Calculated properties

L12 FeNi$_{3}$ (Pm$\bar{3}$m, No. 221), copper on the nickel site, substituted fraction x = 1/24
functional: PET-OMat-S (machine-learned potential)
substitution energy: 0.39 eV

Pd$_{2}$Pt$_{4}$Nb, (110)-oriented film, roughly 11 angstroms thick, using the ordered phase's crystallographic axes, outermost palladium atoms replaced by zinc
functional: LDA
density of states within about 0.2 eV of the Fermi level: 0.632 states/eV per atom

alpha-silver metavanadate (001), d$_{slab}$ = 5.3 Å
functional: LDA+U
ionization energy: 7.14 eV

Mg2Cd5STe6 (Cm)
functional: LDA
computed widest gap near the Fermi level: 0.701 eV
computed gap between filled and empty levels: 0.701 eV

Ru$_{2}$Si (Pnma, No. 62), lithium on the silicon site, substituted fraction x = 1/8
functional: r²SCAN
density of states within about 0.4 eV of the Fermi level: 0.832 states/eV per atom

Sc$_{4}$O$_{5}$ (001) (I4/m, No. 87), d$_{slab}$ = 6.5 Å
functional: r²SCAN
density of states within about 0.2 eV of the Fermi level: 0.370 states/eV per atom

calcium ruthenium trioxide (CaRuO$_{3}$) (P6$_{3}$22, No. 182), indium on the calcium site, substituted fraction x = 1/6
functional: TPSS
density of states within about 0.4 eV of the Fermi level: 0.549 states/eV per atom

Ag$_{3}$SbS$_{2}$Se$_{2}$ (P1, No. 1)
functional: PBEsol
remark: doubtful: the gap is so narrow that the bands may be crossed or inverted
computed band gap: 0.03 eV